DFT results

formula & space group & case & theory & remark & magnetic moment per atom [μB/atom] \\
\hline
rhombohedral CsReCl6 & R-3 & (11-20) slab, 9.3 Å slab & DFT-LDA & - & 0.25 \\
monoclinic copper sulphate & P21/m & freestanding sheet, 1 monolayer & PBEsol+D3 & not the ground state & 0.00 \\
tetragonal CaMnSb2 & P4/nmm & (101) slab, 11.9 Å slab & DFT (PBEsol) & not the ground state & 0.64 \\
cubic CmAs & Fm-3m & (001) slab, 11.6 Å slab & hybrid DFT (HSE06) & - & 3.50 \\
monoclinic Nb2TiVS5O3 & Cm & - & DFT (r2SCAN) & - & 0.18 \\
Ca2Cr3O8 & C2/m & - & DFT (r2SCAN) & - & 0.46 \\
tetragonal uranium oxysulphide & P4/nmm & - & PBEsol+SOC & - & 0.50 \\
LaCrS3 & Pnma & (001) surface, 19.4 Å film & HISS & - & 0.60 \\
rhombohedral Mn3Co2Te6 & R-3 & - & TM & doubtful & 0.81 \\
tetragonal WPt6Ni & P4/mmm & - & MS0 & doubtful & 0.20 \\
orthorhombic RhWO5 & Pmma & - & AM05 & - & 0.04 \\
UBi2 & P4/nmm & (100) surface, 4.4 Å film & DFT (r2SCAN) & not the ground state; doubtful: the cell isn't fully relaxed & 0.74 \\
trigonal CdMn2Br6 & P-31m & freestanding sheet, 1 monolayer & rVV10 & - & 1.11 \\
cubic TaMnCo2 & Fm-3m & (110) slab, 4.2 Å slab & hybrid DFT (HSE06) & - & 1.50 \\
cubic MnIrCoAl & F-43m & (110) slab, 6.2 Å slab & DFT (r2SCAN) & - & 1.29 \\
monoclinic Fe2Pd8Au & C2/m & (100) slab, 13.2 Å slab & DFT (r2SCAN) & - & 0.86 \\
hexagonal V2FePt6 & P-62m & - & DFT (r2SCAN) & not the ground state & 0.31 \\
tetragonal Fe5GaAl4 & P4/mmm & (110) slab, 6.0 Å slab & DFT (PBEsol) & - & 0.81 \\
Y2MnS4 & Fd-3m & - & TASK & - & 0.71 \\
monoclinic SrCoGe2O6 & C2/c & (001) slab, 10.5 Å slab & r²SCAN+rVV10 & - & 0.30 \\
tetragonal Rb3Mn2Br7 & I4/mmm & - & HISS & not the ground state & 0.83 \\
Fe12SiGe3 & Pm-3m & - & TM & - & 1.31 \\
GdCuOSe & P4/nmm & (100) surface, 7.8 Å film & hybrid DFT (HSE06) & - & 1.75 \\
TiNi6Ge6 & P6/mmm & (10-11) surface, 11.3 Å film & DFT (PBEsol) & - & 0.00 \\